First-principles data

RPBE//r2SCAN+rVV10 gives a neutral Ga atom on Si's site in H-saturated 3C-SiC(001) (2×1) surface (in-plane supercell area 1.52 nm²) (remark: r2SCAN+rVV10 missed its lab check; a carrier lies partly on the slab's underside) a ΔE(9→top), negative when favorable of -0.67 eV, a ΔE(9→3) between dimer rows, negative when favorable of 0.11 eV, an E_seg, 9th → 3rd layer, under a dimer row (negative if favorable) of -0.03 eV and a 9th-layer-to-top-layer segregation energy with that site's H lost as gas-phase ½ H2, negative meaning favourable of -0.99 eV.

r2SCAN+rVV10 predicts that a neutral Al atom on Si's site in H-saturated 3C-SiC(001) (2×1) surface (in-plane supercell area 1.52 nm²) (remark: this method missed its lab check; a carrier lies partly on the slab's underside) has a ΔE(9→top), negative when favorable of -0.16 eV, a ΔE(9→3) between dimer rows, negative when favorable of 0.14 eV, an E_seg, 9th → 3rd layer, under a dimer row (negative if favorable) of -0.04 eV and a 9th-layer-to-top-layer segregation energy with that site's H lost as gas-phase ½ H2, negative meaning favourable of -0.19 eV.

rev-vdW-DF2//r2SCAN+rVV10 predicts that a neutral Ge atom on C's site in H-terminated diamond(001)-(2×1) (in-plane supercell area 1.01 nm²) (remark: r2SCAN+rVV10 missed its lab check) has a ΔE(9→top), negative when favorable of -4.66 eV, an E_seg, 9th → 2nd layer (negative if favorable) of -2.87 eV, a ΔE(9→3) between dimer rows, negative when favorable of -2.22 eV, an E_seg, 9th → 3rd layer, under a dimer row (negative if favorable) of 0.15 eV, a layer-9-to-layer-4 segregation energy, inter-row position, negative values favour segregation of -1.31 eV and an E_seg(9→4), site below a dimer row, negative = favourable of 0.90 eV.